Simulation summary

compound & symmetry & case & theory & minimum optical phonon frequency ω$_{min}$ at the Γ point (imaginary modes negative) [cm-1] \\
\hline
Ga$_4$PAsSb$_2$ & Pmm2, #25 & +0.75% axial strain in the [010] direction & vdW-DF3-opt2 & 55.69 \\
Mg2AgInSe4 & I-42m & -0.75% biaxial strain in the (100) plane & PET-OMat-S (machine-learned potential) & 43.64 \\